First-principles data

| compound | symmetry | case | theory | remark | density of states within about 0.4 eV of the Fermi level [states/eV per atom] |
|---|---|---|---|---|---|
| Hf₄InN | P2/m | Sn atom occupying a Hf lattice site (site 3 of 5), 12.5% Sn doping | HSE06 hybrid DFT | doubtful: the average over energy may be far from the value at the Fermi level itself, and can even change the other way | 0.385 |
| Hf₂V₂C₃ | C2/m | Zr atom occupying a Hf lattice site, 1/10 substitution | vdW-DF3-opt2 | - | 0.424 |